First-principles data

r2SCAN predicts that N₂NiRa₂ (I4/mmm) has an electron eff. mass (ab plane) of 0.51 m0 and an electron effective mass me* along the c direction of 0.69 m0.
r2SCAN gives AlPdRhZr (I-4m2) a mean atomic volume of 16.0 Å3/atom.
r2SCAN predicts that BaNiSn₃ (I4mm) has an electronic density of states N(EF) with SO coupling of 0.37 per eV per atom.
r2SCAN predicts that Co₂Mo (Cmcm) has an E_form of 0.18 eV/atom.